Simulation summary

Within PET-MAD-S 1.6 (machine-learned potential), WNbTi₂C₃ (Cm) (+2.4% (001) biaxial strain) is found to have a volume of 12.0 A^3/atom.

Within r2SCAN+rVV10, MgBaO₂ (P4/mmm) is found to have an E_f of -2.25 eV per atom.

Within HSE, Al₄Y₆CdMg (P4/mmm) is found to have a DOS within ~0.4 eV of E_F of 0.412 states/eV per atom.

L12 Al₃Ti (Pm-3m) (-1.5% (001) biaxial strain) was studied in PBEsol+DMFT, where its highest long-lived on-site d-electron moment in the paramagnetic (PM) phase equals 0.162 μ_B, its largest instantaneous d-electron local moment equals 1.655 μ_B and its quasiparticle mass enhancement 1/Z equals 1.127.

Co₅Cr (P4/mmm) was studied in mBEEF, where its DOS within ~0.2 eV of E_F equals 0.679 states/eV per atom, its spin polarisation in the vicinity of the Fermi level equals -22.61 % and its largest local magnetic moment (spin contribution) equals 1.817 μ_B.

Within GGA-PBEsol, SnAlCo₂ (P4/mmm) (P4/mmm site ordering, fraction of unlike pairs = 67%) is found to have a total magnetic moment per atom of 0.30 μB per atom.

Within GGA-PBEsol, Al₃Ni₂Co₃Ti₂ (P4mm) (under 4 GPa) is found to have a length of lattice vector a of 2.818 angstrom, a cell parameter along the c axis of 14.78 angstrom, a density of 6.661 g/cm3, an average nearest-neighbor distance of 2.466 angstrom, a min. Ni–1NN distance of 2.453 angstrom and a longest Ni bond length in the first coordination shell of 2.859 angstrom.

PdCs₂O₂ (Immm) was studied in GGA-PBEsol, where its density equals 6.846 g/cm3, its average nearest-neighbor distance equals 2.456 angstrom, its length of lattice vector a equals 3.296 angstrom, its cell parameter along the b axis equals 6.251 angstrom, its cell parameter along the c axis equals 9.518 angstrom and its mean distance d_avg of the 17 nearest atoms from the Cs site equals 3.401 angstrom.

TiYGe (P4/nmm) was studied in LDA, where its DOS within ~0.2 eV of E_F equals 1.080 states/eV per atom.

Within LDA, NiCr₃N (P-4m2) is found to have a theoretical band gap of 0.00 eV.

Ag5Ni4 (I4/mmm) was studied in r²SCAN, where its density equals 9.995 g/cm3, its average nearest-neighbor distance equals 2.608 angstrom, its length of lattice vector a equals 2.859 angstrom, its cell parameter along the c axis equals 31.46 angstrom and its mean first-shell distance at the Ni site equals 2.546 angstrom.

Within r2SCAN+D3(BJ), VHf₂Se₄Te₂ (P3m1) is found to have a DOS within ~0.2 eV of E_F of 0.175 states/eV per atom, a spin polarisation in the vicinity of the Fermi level of 5.31 % and a largest local magnetic moment (spin contribution) of 1.266 μ_B.